| compound | case | functional | remark | base-10 logarithm of the per-site net rate in s⁻¹ at 250 °C, assuming no competing reactions | base-10 logarithm of the per-site net rate in s⁻¹ at 400 °C, assuming no competing reactions | base-10 logarithm of the per-site net rate in s⁻¹ at 550 °C, assuming no competing reactions |
|---|---|---|---|---|---|---|
| amorphous Si3N4 with 4.3 NH2 and 4.3 NH per nm² | reaction [C6H4N3]* + MoO2Cl2 → Cl* + [C6H4N3]MoO2Cl at a full inhibitor layer of benzotriazole (bound by benzotriazole + NH2* → C6H4N3* + NH3; 3.4 per nm²), 1.16 nm² cell, gas at 10 Pa | transition-state theory on HSE06-D3(BJ)//r2SCAN+rVV10 | not checked against measurements; an unconfirmed saddle; its edge-sharing tetrahedra may be unusually reactive; one patch of a glass that a learned potential made; the slab has a lower form; with estimated vibrations | -6.7 | -5.4 | -4.5 |